When InAlPAs (space group R3m) is calculated with DFT (r2SCAN), the θ_D from the mean sound velocity is 347.0 K.
When As2 Ga5 P3 (space group I4̄m2) is calculated with DFT (r2SCAN), the θ_D from the mean sound velocity is 407.6 K.
When Br4 Cs1 O1 Ta1 (space group C2) is calculated with SevenNet-0 (machine-learned potential), the θ_D from the mean sound velocity is 110.6 K.
We ran PET-OMat-S (machine-learned potential) on CaNi4S4O4 (space group C2/m) (remark: doubtful: it relaxed to a cell whose proportions differ from the given one's by over 8%) and found that its θ_D from the mean sound velocity is 380.0 K.
We ran hybrid DFT (HSE06) on Ga1 Sc2 Zr1 (space group P4/mmm) and found that its θ_D from the mean sound velocity is 394.2 K.
When Cd5 Mg1 Te7 Zn1 (space group R3m) is calculated with DFT-PBEsol, the θ_D from the mean sound velocity is 168.3 K.
We ran PET-OMat-S (machine-learned potential) on Mg5S2SeTe2 (space group Cm) and found that its θ_D from the mean sound velocity is 255.9 K.
We ran MACE-MPA-0 (machine-learned potential) on Ba3 Hf1 O9 Ti1 Zr1 (space group P3m1) and found that its θ_D from the mean sound velocity is 501.6 K.
We ran DFT-PBEsol on Ca2 H6 Mg1 (space group P3̄m1) and found that its θ_D from the mean sound velocity is 711.9 K.
When La3In2 (space group Immm) is calculated with BLYP (remark: doubtful: it relaxed to a cell whose proportions differ from the given one's by over 8%), the θ_D from the mean sound velocity is 160.7 K.
We ran DFT-PBEsol on In1 Pd3 (space group Pmmn) and found that its θ_D from the mean sound velocity is 272.0 K.
When F8 In1 Pd2 (space group C2/m) is calculated with hybrid DFT (HSE06), the θ_D from the mean sound velocity is 274.9 K.
We ran DFT-PBEsol on Al1 As1 Ga2 In1 Sb3 (space group Pm) and found that its θ_D from the mean sound velocity is 239.1 K.
We ran PET-OMat-S (machine-learned potential) on Al3 As1 P1 Sb1 (space group C222) and found that its θ_D from the mean sound velocity is 369.7 K.
When At1 Mg2 P1 (space group I4̄2d) is calculated with DFT-PBEsol, the θ_D from the mean sound velocity is 171.4 K.
When Mg1 S1 Se7 Zn7 (space group P3m1) is calculated with DFT-PBEsol, the θ_D from the mean sound velocity is 269.2 K.
We ran SevenNet-l3i5 (machine-learned potential) on As3 In5 O3 (space group Pmm2) and found that its θ_D from the mean sound velocity is 182.7 K.
When Hf1 Ni1 Si3 Zr1 (space group Amm2) is calculated with hybrid DFT (HSE06), the θ_D from the mean sound velocity is 381.4 K.
When Ga3 In1 P2 Sb2 (space group Amm2) is calculated with DFT-PBEsol, the θ_D from the mean sound velocity is 286.2 K.
When Ag1 La1 Pd2 Pt2 (space group Imm2) is calculated with DFT (r2SCAN), the θ_D from the mean sound velocity is 258.4 K.
When Ca2 O3 Sr1 (space group P3̄m1) is calculated with DFT (LDA), the θ_D from the mean sound velocity is 580.4 K.
We ran DFT-PBEsol on Sc2 V1 Zn1 (space group P4/mmm) (remark: not the ground state; doubtful) and found that its θ_D from the mean sound velocity is 376.9 K.
We ran vdW-DF2 on Mg4 Rb1 Sb3 (space group P4/mmm) and found that its θ_D from the mean sound velocity is 166.8 K.
When Au1 K2 Sb1 (space group Cmcm) is calculated with DFT-PBEsol, the θ_D from the mean sound velocity is 137.2 K.
When Cd1 Cs1 Na1 S2 (space group I4̄m2) is calculated with LDA+U, the θ_D from the mean sound velocity is 213.6 K.
When Cs1 Si1 Te3 (space group P1̄) is calculated with HISS+SOC, the θ_D from the mean sound velocity is 113.8 K.
We ran DFT-PBEsol on Be3 Mg1 Se1 Te3 (space group R3m) and found that its θ_D from the mean sound velocity is 281.6 K.
We ran DFT-PBEsol on HfZrRh2As2 (space group P-4m2) and found that its θ_D from the mean sound velocity is 324.3 K.
We ran DFT-PBEsol on Ag1 S1 Tl1 (space group Pnma) and found that its θ_D from the mean sound velocity is 141.8 K.
We ran DFT-PBEsol on O4 Pt1 Ru1 (space group Cmmm) and found that its θ_D from the mean sound velocity is 461.6 K.
When S2 Zr1 (space group C2/m) is calculated with DFT (r2SCAN), the θ_D from the mean sound velocity is 341.4 K.
We ran DFT-PBEsol on Ni2AgSn (space group Cmcm) and found that its θ_D from the mean sound velocity is 269.7 K.